BeZnSn2As4 (I-42m) by PBEsol => lowest Γ-point phonon frequency excluding acoustic modes (imaginary reported as negative) 66.95 cm⁻¹
Ga7Sb5As2 (R3m), under an applied pressure of 1 GPa by r2SCAN => volumetric change -1.675 %
LaYPd2Ga2 (P-3m1) by r2SCAN => formation energy per atom -0.9 eV per atom
ordered In0.8Al0.2N (Imm2), ε_[010] = +2.4%, uniaxial by HSE06 => calculated lowest direct band-gap energy E_dir 1.045 eV, strain-induced change in total energy 4.691 meV atom⁻¹, stress along the uniaxial loading direction (positive for tension) 4.340 GPa
Fr5HBr4 (I4/m) by r2SCAN => atomic volume 49 Å³/atom
MgMn2Au3 (P4/mmm) by PBEsol (remark: not the ground state) => lowest Γ-point phonon frequency excluding acoustic modes (imaginary reported as negative) 61.08 cm⁻¹
SrGa2O4 (P2_1), fixed SrAl2O4 cell by r2SCAN => mean nearest-neighbor separation 1.913 Å, Ga-site bond length averaged over the 4 nearest neighbours 1.831 Å
SrAl4O7 (C2/c), ε_[010] = +2%, uniaxial by r2SCAN => strain-induced change in total energy 2.754 meV atom⁻¹, stress along the uniaxial loading direction (positive for tension) 3.412 GPa
AgTlGeSe4 (I-4) by PBEsol (remark: without LO-TO splitting) => highest-frequency Γ mode without LO–TO splitting 265 cm⁻¹
PtAu (Pmmn) by LDA => average DOS within approximately ±0.2 eV of the Fermi level 0.983 states/eV per atom, mean Fermi speed 3.717 10⁵ m/s, energy relative to the CuPt-type phase 25.42 meV atom⁻¹
Ga2AlP2Sb (I-4m2), under an applied pressure of 1.5 GPa by HSE06 => calculated lowest direct band-gap energy E_dir 1.349 eV
Ca2SeH2 (I4/mmm), fixed Sr2SeH2 cell by PET-OMAD-S (machine-learned potential) (remark: without LO-TO splitting) => highest-frequency Γ mode without LO–TO splitting 823 cm⁻¹
GaVO4 (F-43m), on the lattice of AlVO4 by r²SCANh => calculated bandgap 5.2 eV
Sn2TiSe6 (R-3) by rVV10 (remark: doubtful: it relaxed to a cell whose proportions differ from the given one's by over 8%) => formation energy per atom -0.5 eV per atom
CaMgPt2Al (I-4m2) by LDA => average DOS within approximately ±0.2 eV of the Fermi level 0.400 states/eV per atom
Zr2Nb2CN (P2/m) by SevenNet-0 (machine-learned potential) => formation energy per atom -0.9 eV per atom
anatase TiO2 (I4_1/amd), ε_[110] = +1.5%, uniaxial by HSE06 => calculated lowest direct band-gap energy E_dir 3.923 eV; vs lab value: unstrained TiO2 (anatase, I41/amd): smallest direct gap 3.5 eV
ZrGe (Cmcm), -3% (001) biaxial strain by PBEsol => average DOS within approximately ±0.2 eV of the Fermi level 0.318 states/eV per atom, mean Fermi speed 4.413 10⁵ m/s, strain-induced change in total energy 25.54 meV atom⁻¹, average in-plane stress (tensile positive) -7.671 GPa
In4AsBi3 (P-43m) by SevenNet-0 (machine-learned potential) => polycrystalline P-wave velocity 2.694 km s⁻¹, S-wave velocity of the polycrystalline material 1.240 km s⁻¹, Debye characteristic temperature from elastic data 124.1 K
ZrTi5O6 (P-62m) by r2SCAN => formation energy per atom -2.8 eV per atom
Al2Ge (P-3m1) by HSE06+D3(BJ) => lowest Γ-point phonon frequency excluding acoustic modes (imaginary reported as negative) 201.7 cm⁻¹
AgBiSF2 (Cmcm) by GW (G₀W₀@r²SCAN) => calculated bandgap 3.7 eV
MgZn2S2Te (P3m1) by PBEsol => average electron effective mass 0.15 m_e
SrLaAgGe (F-43m) by WC (remark: doubtful) => average DOS within approximately ±0.2 eV of the Fermi level 0.434 states/eV per atom, mean Fermi speed 3.264 10⁵ m/s
BeHgZn2S4 (R3m), ε_[1-100] = -1.5%, uniaxial by HSE06 => calculated lowest direct band-gap energy E_dir 1.979 eV
Na2GeN2 (I4/mmm) by PBEsol (remark: doubtful) => ε_s 9
In2SbP (Cm) by r2SCAN => atomic volume 30 Å³/atom
WC-type NbN, ε_[11-20] = -1%, uniaxial by r²SCAN+D3(BJ) => average DOS within approximately ±0.2 eV of the Fermi level 0.086 states/eV per atom, strain-induced change in total energy 1.762 meV atom⁻¹, stress along the uniaxial loading direction (positive for tension) -5.474 GPa
MgZrPdGa (F-43m) by OFR2 => average DOS within approximately ±0.2 eV of the Fermi level 0.397 states/eV per atom, mean Fermi speed 5.643 10⁵ m/s
GaTeH (P-1) by HSE06 => calculated lowest direct band-gap energy E_dir 1.873 eV
Co8N (Fm-3m) by SevenNet-0 (machine-learned potential) => lowest Γ-point phonon frequency excluding acoustic modes (imaginary reported as negative) 119.0 cm⁻¹
MgLu2O4 (Cmce) by PBEsol (remark: doubtful) => hole effective mass m_h* harmonically averaged over directions 2.287 m_e